CuIn$_3$Lu$_4$ [P4/mmm], +2.4% biaxial strain in the (001) plane, other dimensions held; DFT-r2SCAN; mean NN distance 3.147 Å; smallest first-neighbour distance of copper 2.964 Å; largest Cu–ligand distance in the first coordination shell 2.964 Å
Bi$_2$SSe$_2$ [C2/m]; CAM-B3LYP; calculated energy gap 3.24 eV
AlHg$_2$LiSe$_4$ [I$\bar{4}$]; WC; lowest optical phonon frequency at Γ (imaginary shown as negative) 24.81 1/cm
C$_{46}$H$_{26}$Br$_6$N$_8$O$_{12}$ [P$\bar{1}$], at 3 GPa; HSE06+D3(BJ) (remark: without LO-TO splitting); highest optical phonon frequency at Γ 3456 1/cm
CaCdO$_2$ [P4/mmm]; DFT-r2SCAN; atomic volume 13.5 Å³ per atom
Hf$_5$Zn [P4/mmm]; DFT-r2SCAN; C$_{33}$ 138.6 GPa; C$_{44}$ 84.49 GPa; polycrystalline Poisson's ratio ν (Hill average) 0.290; longitudinal wave velocity of the polycrystalline aggregate 3.800 km/s; transverse acoustic velocity v$_T$ in polycrystalline form 2.066 km/s; elastic Debye temperature θ$_D$ 248.4 K
CoGaMgO$_4$ [Imma]; DFT-r2SCAN; heat of formation -2.13 eV atom⁻¹
Ga$_4$Rh$_2$Zr$_3$ [P$\bar{6}$], at 4 GPa; DFT-r2SCAN; volume strain ε$_V$ -2.554 %
H5PCl2 [Imm2]; r²SCAN+D3(BJ); calculated energy gap 5.91 eV
ordered LaIr$_2$Ge$_{0.5}$Si$_{1.5}$ [P$\bar{4}$m2], -3.6% biaxial strain in the (001) plane; DFT-PBEsol; electronic DOS in a window of about ±0.2 eV centered on the Fermi energy 0.600 states/eV per atom; energy difference ΔE with respect to the unstrained lattice 40.22 meV/atom; mean in-plane stress (negative in compression) -10.27 GPa
Co$_6$GaMn$_5$ [Cmmm]; HSEsol (remark: doubtful: the cell isn't fully relaxed); magnetization M 2.40 μB per atom
Fe$_3$GaN [Cmcm]; PBEsol+DMFT; max. long-lived d moment (PM state) 1.604 μB; instantaneous d-shell moment (maximum over sites) 2.237 μB; quasiparticle mass renormalisation 2.831
P$_3$SSc$_4$ [Cmmm], +0.8% biaxial strain in the (100) plane; DFT-r2SCAN; calculated energy gap 0.00 eV
Cu$_2$MoPt$_3$ [P4/mmm], +0.5% biaxial strain in the (001) plane; EAM (force field); energy difference ΔE with respect to the unstrained lattice 0.240 meV/atom; mean in-plane stress (negative in compression) 0.558 GPa
LiAgHgSnS3Te [Cm]; TPSSh; calculated energy gap 0.72 eV
Cl$_6$GaRu [R$\bar{3}$], +3% biaxial strain in the (0001) plane, other dimensions held; PBEsol+DMFT; max. long-lived d moment (PM state) 0.913 μB; instantaneous d-shell moment (maximum over sites) 1.473 μB
Be2Zn3Se3Te2 [R3m]; DFT-PBEsol; directionally averaged hole effective mass (harmonic mean) 0.292 m_0
CrRh$_2$ [Pnma]; TM; electronic DOS in a window of about ±0.4 eV centered on the Fermi energy 0.911 states/eV per atom
Pd$_3$S$_8$V$_2$ [P$\bar{3}$m1]; PET-OMat-S+D3(BJ) (machine-learned potential) (remark: without LO-TO splitting); highest optical phonon frequency at Γ 542 1/cm
N$_7$Nb$_2$Ti$_3$V$_2$ [R3m], +1.5% biaxial strain in the (0001) plane; PET-MAD-S 1.6 (machine-learned potential); atomic volume 9.8 Å³ per atom
MgO$_4$TiZn [Cm]; AM05; directionally averaged hole effective mass (harmonic mean) 1.037 m_0
Al$_4$Pd$_5$Y [P4/mmm], +0.75% uniaxial strain along [100]; MACE-MPA-0 (machine-learned potential); atomic volume 15.8 Å³ per atom
AlCoNiSi$_2$ [P2$_1$/m]; DFT (LDA) (remark: doubtful: it includes the strain energy of another functional's geometry); energy per atom referenced to the P2/c atomic arrangement 2.613 meV/atom
ordered Hf$_{0.75}$Ti$_{0.25}$S$_2$, isolated sheet; DFT-r2SCAN; ionization potential 6.59 eV
Ba$_2$La$_2$O$_5$ [P4/mmm]; DFT-r2SCAN (remark: doubtful); directionally averaged hole effective mass (harmonic mean) 1.011 m_0
C$_2$H$_8$CoN$_2$O$_4$Te$_2$ [P2$_1$/c], at 8 GPa; DFT-HSE06; effective mass of electrons 1.12 m_0
BaCu$_2$Pb$_2$Y [P$\bar{3}$m1]; DFT-r2SCAN; heat of formation -0.48 eV atom⁻¹
MgPd$_2$Zr [P4/mmm]; RPA@r²SCAN; ΔE relative to Fm$\bar{3}$m 32.78 meV/atom
MgPbSe$_4$Zn$_2$ [I$\bar{4}$2m], on the lattice of MgCdZn2Se4; M05-2X; calculated minimum vertical band gap 4.586 eV
Ag$_2$CdS$_2$ [P2$_1$/c]; SOGGA; calculated minimum vertical band gap 0.236 eV
CsTaN2O8 [C2/m]; DFT-HSE06; strong-absorption onset (α = 10 μm⁻¹) 4.923 eV; reflectance R at λ = 589 nm 8.291 %; n at 589 nm 1.809; imaginary part of the refractive index at 589 nm 0.000; n at 193 nm 1.551; imaginary part of the refractive index at 193 nm 0.763
As$_3$GeZn$_2$ [Cm]; DFT-r2SCAN; ⟨d$_{NN}$⟩ (Ge site, 4-fold coordination) 2.431 Å